Computed values

[PET-OMAD-S (machine-learned potential)] monoclinic V2ZrTiSi4 (#6): min. optical phonon freq. at Γ (imag. as negative) = 160.1 cm⁻¹
[r2SCAN] Cs2TeI6 (Fm-3m): min. optical phonon freq. at Γ (imag. as negative) = 12.91 cm⁻¹, direction-averaged optical dielectric constant = 4.794, static refractive index n(0) averaged over directions = 2.190, optical birefringence (extraordinary minus ordinary) = 0.000
[PBEsol] triclinic Li2Ba7Cd2P12O40 (#2): min. optical phonon freq. at Γ (imag. as negative) = 41.09 cm⁻¹, direction-averaged optical dielectric constant = 2.882, static refractive index n(0) averaged over directions = 1.698
[EAM (force field)] monoclinic WMo6 (#12): min. optical phonon freq. at Γ (imag. as negative) = 108.5 cm⁻¹
[PET-OMat-S (machine-learned potential)] Cd4Hg2S5Se (P3m1): min. optical phonon freq. at Γ (imag. as negative) = 20.35 cm⁻¹
[PET-MAD-S 1.6 (machine-learned potential)] MgPd5Ag2 (I4/mmm): min. optical phonon freq. at Γ (imag. as negative) = 91.87 cm⁻¹
[MACE-MPA-0 (machine-learned potential)] tetragonal SrCu2SiS4 (#121) (remark: doubtful: it relaxed to a cell whose proportions differ from the given one's by over 8%): min. optical phonon freq. at Γ (imag. as negative) = 54.60 cm⁻¹
[PET-OMat-S (machine-learned potential)] tetragonal Pt5Ni4Cu (#123): min. optical phonon freq. at Γ (imag. as negative) = 41.99 cm⁻¹
[PET-MAD-S 1.6 (machine-learned potential)] Ca2GeF8 (C2/m): min. optical phonon freq. at Γ (imag. as negative) = 106.7 cm⁻¹
[MACE-MPA-0 (machine-learned potential)] rhombohedral Hf2Ni3Cu3 (#155): min. optical phonon freq. at Γ (imag. as negative) = 59.04 cm⁻¹
[PBEsol] hexagonal ZnTe (#186): min. optical phonon freq. at Γ (imag. as negative) = 44.16 cm⁻¹
[r2SCAN+rVV10] tetragonal CS2 (#136), at 1.5 GPa: min. optical phonon freq. at Γ (imag. as negative) = 78.00 cm⁻¹